DFT results

Formula & Case & Functional & Remark & Result \\
\hline
bare Mo(110) surface & C atom (in C10H24MoN3; bonded to 3 H and N; one of 2 alike) of reacted Mo(NtBu)2(NMe2)2 (split into C10H24MoN3 (on Mo) and C2H6N (on Mo)), adsorption density 0.65 nm⁻² & RPBE ΔSCF on r²SCAN+rVV10 geometries & its lab check passed, but had no case like this; other products may be lower & BE(C 1s) relative to the Fermi edge with single-line experimental calibration 285.44 eV \\
dried a-SiO$_2$ with strained, exposed Si atoms and 1.4 free OH groups per nm² & C atom (bonded to 3 H and C; 2.2 Å above the adsorbate-free surface's top heavy atom) of intact adsorbed iPrOH, adsorption density 0.69 nm⁻² & r²SCAN ΔSCF on r²SCAN+rVV10 geometries & its lab check passed, but had no case like this; one small patch, and a learned potential made the glass; the surface is metastable, as it has a lower form; at best metastable, as a reacted form is lower & C 1s core ionization energy (relative to the vacuum level of the surface with no adsorbate, calibrated using one experimental peak) 291.97 eV \\